{"compound": "amorphous Si3N4 with F and NH surface densities of 4.3 and 4.3 nm⁻², respectively", "system": "etch step (*N)2(*NH)SiF + HF(g) + NH3(g) → (*N)2SiF2···*NH2 + NH3(g) (HF adding across the Si-N back bond (to *NH), with NH3 as the proton's relay), Si bound before reaction to one F (1.59 Å) and three N (1.69, 1.80 and 1.84 Å), 1.16 nm² in-plane cell", "method": "RPBE//r2SCAN+rVV10", "remark": "r2SCAN+rVV10 missed its lab check on barriers; its edge-sharing tetrahedra may be unusually reactive; one patch of a glass that a learned potential made; one site of one small amorphous model; other bonds change too; the surface is metastable, as it has a lower form", "energy barrier from the adsorbed reactants to the transition state [eV]": 0.64, "ΔETS vs. isolated reactants [eV]": -0.13, "Ea,rev (from adsorbed products) [eV]": 2.74, "overall energy barrier (largest increase from any state to a subsequent one, including desorption) [eV]": 0.64}
{"compound": "Si(100)-(2×1), with one H on each dimer atom", "system": "reaction Si-H* + NiCp2 → Si-Ni(C5H5)* + CpH (ligand exchange on a hydrogen-ended surface), 1.18 nm² cell", "method": "rev-vdW-DF2//r2SCAN+rVV10", "remark": "not checked against measurements; a spin crossing wasn't calculated; its electronic state is in doubt", "activation energy (largest minimum-to-saddle rise) [eV]": 0.72, "energy of the transition state above the separated reactants [eV]": 0.24, "backward barrier from an intermediate [eV]": 0.70}
{"compound": "H-covered InN(000-1)", "system": "reaction AlCH3(g) + H* → AlH(CH3)* (insertion in a surface bond) at a surface N atom, H on three top atoms in four, 1.30 nm² cell", "method": "RPBE//r2SCAN+rVV10", "remark": "not checked against measurements", "activation barrier from the adsorbed state [eV]": 1.91, "energy of the transition state above the separated reactants [eV]": -0.28, "barrier for the reverse reaction [eV]": 1.71}
{"compound": "Ge(110):F (1 F per top Ge)", "system": "etch step (*Ge)GeF3 + H2O(g) → *GeH + GeF3(OH)(g) (H2O breaking the last Ge-Ge back bond; once the site has reacted with 2 F2), 1.36 nm² supercell", "method": "RPBE//r2SCAN+rVV10", "remark": "r2SCAN+rVV10 missed its lab check on barriers; a higher saddle may lie on the way; the saddle covers only a later part of the step", "energy barrier from the adsorbed reactants to the transition state [eV]": 0.47, "ΔETS vs. isolated reactants [eV]": 0.52, "overall energy barrier (largest increase from any state to a subsequent one, including desorption) [eV]": 0.52}
{"compound": "pristine (111) facet of bixbyite-phase In2O3", "system": "etch step CH2F2(g) → CH2F (on 1 O) + F (on 2 In) (CH2F2 breaking its C-F bond), 1.78 nm² supercell", "method": "HSE06-D3(BJ)//r2SCAN+rVV10", "remark": "not checked against measurements", "energy barrier from the adsorbed reactants to the transition state [eV]": 1.97, "ΔETS vs. isolated reactants [eV]": 1.38, "reverse activation barrier [eV]": 3.43}
{"compound": "noncrystalline SiO2 with a mixed termination of Me3SiO (2.1 per nm²) and OH (2.1 per nm²)", "system": "etch step (*O)3Si(OH) + HF(g) + NH3(g) → (*O)2SiF(OH) + *OH + NH3(g) (HF breaking the Si-O back bond, with NH3 as the proton's relay), scission of the 1.61 Å bond at the Si with starting Si-O bonds of 1.60, 1.61, 1.62 and 1.65 Å, in-plane cell area 1.45 nm²", "method": "RPBE//r2SCAN+rVV10", "remark": "r2SCAN+rVV10 missed its lab check on barriers; a lower path may exist; a proton is already shared or passed in the adsorbed state; one patch of a glass that a learned potential made; one site of one small amorphous model", "energy barrier from the adsorbed reactants to the transition state [eV]": 1.43}
{"compound": "silicon (001)-2x1 passivated with hydrogen except at the sites involved", "system": "reaction I* + H* → HI(g) (recombinative desorption) at neighbouring atoms of two dimers in one row (Si-I and Ge-H), 2.36 nm² surface cell", "method": "RPBE//r2SCAN+rVV10", "remark": "r2SCAN+rVV10 missed its lab check on barriers; no saddle was found", "barrier height ΔE‡ [eV]": 2.43}
{"compound": "otherwise H-saturated 3C-SiC(001)-2×1 slab", "system": "reaction GeH4(g) → GeH3* + H* (dissociative adsorption) at the two atoms of one dimer (bare Si and bare Si), surface cell area 1.52 nm²", "method": "RPBE//r2SCAN+rVV10", "remark": "r2SCAN+rVV10 missed its lab check on barriers", "activation barrier from the adsorbed state [eV]": 0.27, "energy of the transition state above the separated reactants [eV]": 0.31, "barrier for the reverse reaction [eV]": 2.68, "overall activation energy, largest rise from any state to a later one [eV]": 0.31}
{"compound": "α-AlF3(01-12) at its fivefold site", "system": "ligand transfer F* + TiCl4 → Cl* + TiFCl3, which hands Cl to a top Al atom (originally bonded to 5 F; already with 1 Cl in place of as many F), 1.92 nm² cell", "method": "r2SCAN+rVV10", "remark": "this method missed its lab check on barriers; no saddle was found; other bonds change too; the barrier may be largely the molecule's release from another site; the ligand ends on another atom", "intrinsic activation energy (relative to the adsorbed reactant) [eV]": 1.77}